Computed values

compound  space group  system  method  remark  result
polar orthorhombic zirconia  -  interstitial tungsten atom (W$_\text{i}$)  DFT-HSE06  this charge state isn't settled  nearest-neighbor W-O distance (charge state +6) 1.85 Å; nearest-neighbor W-O distance (charge state +5) 1.86 Å; nearest-neighbor W-O distance (charge state +4) 1.93 Å; nearest-neighbor W-O distance (charge state +3) 2.01 Å; nearest-neighbor W-O distance (charge state +2) 2.03 Å; nearest-neighbor W-O distance (charge state +1) 2.08 Å
HfZrO4  P-1  W on Zr's site, an ordered alloy  DFT-r2SCAN  this charge state isn't settled  nearest-neighbor W-O distance (charge state -2) 2.09 Å; off-center displacement of W (charge state -2) 0.20 Å
β-Ga2O3  C2/m  interstitial W  DFT-r2SCAN  -  nearest-neighbor W-O distance (charge state +6) 1.78 Å; nearest-neighbor W-O distance (charge state +5) 1.94 Å; nearest-neighbor W-O distance (charge state +4) 1.99 Å; nearest-neighbor W-O distance (charge state +3) 1.99 Å; nearest-neighbor W-O distance (charge state +2) 1.99 Å
hexagonal La2O3  P-3m1  W on La's site  DFT-r2SCAN  -  nearest-neighbor W-O distance (charge state +3) 1.94 Å; off-center displacement of W (charge state +3) 0.23 Å; nearest-neighbor W-O distance (charge state +2) 1.92 Å; off-center displacement of W (charge state +2) 0.24 Å; nearest-neighbor W-O distance (charge state 0) 1.88 Å; off-center displacement of W (charge state 0) 0.94 Å
monoclinic HfO2  P21/c  interstitial W  DD-RSH-CAM  -  nearest-neighbor W-O distance (charge state 0) 2.09 Å
indium gallium zinc oxide  R3m, #160  tungsten-on-zinc substitution (W$_\text{Zn}$)  DD-RSH-CAM  this charge state isn't settled  nearest-neighbor W-O distance (charge state +4) 1.77 Å; off-center displacement of W (charge state +4) 0.02 Å; nearest-neighbor W-O distance (charge state +3) 1.81 Å; off-center displacement of W (charge state +3) 0.10 Å; nearest-neighbor W-O distance (charge state +2) 1.92 Å; off-center displacement of W (charge state +2) 0.14 Å
B-tantalum pentoxide  -  interstitial tungsten atom (W$_\text{i}$)  DFT-r2SCAN  -  nearest-neighbor W-O distance (charge state +6) 1.83 Å; nearest-neighbor W-O distance (charge state +5) 1.83 Å; nearest-neighbor W-O distance (charge state +2) 1.98 Å; nearest-neighbor W-O distance (charge state +1) 2.03 Å; nearest-neighbor W-O distance (charge state 0) 2.06 Å